Simulation summary

r²SCAN gives GaLa$_2$N$_2$ (P2$_1$/m) a formation enthalpy of -1.27 eV/atom. r²SCAN predicts that a (0001) slab of Zr$_8$Cu$_3$N$_{12}$ (R$\bar{3}$m) has a γ$_{surf}$ of 0.90 J/m². r²SCAN predicts that the (111) surface of MgHfPtZn (F-43m) (remark: perhaps lowered by a distortion) has a γ$_{surf}$ of 1.57 J/m². BEEF-vdW, on RPBE's structures gives a (100) slab of MnAs (Fm$\bar{3}$m) (slab: large) a ΔE$_{ads}$ of O* (DFT, BEEF-vdW) of 1.13 eV. r²SCAN gives Mo$_8$Ni$_7$LiO$_{32}$ (C2) a density ρ of 5.63 g/cc, an energy relative to competing phases of 13 meV per atom, an atomization energy per atom of 5.39 eV/atom and a DOS at E$_F$ of 0.22 per eV per atom. r2SCAN+U ΔSCF, scaled to measurement predicts that Mg$_{11}$Y$_2$Sr$_3$Li$_2$N$_{12}$ (C2/m) has an estimated E$_{abs}$ (Ce³⁺, lowest 4f→5d) of 1.71 eV. r²SCAN predicts that the (01-12) surface of Ir3Be2Al (P-3m1) has a vacuum work function of 5.05 eV. HSE gives InSc$_2$O (Cmcm) a theoretical E$_g$ of 0.00 eV.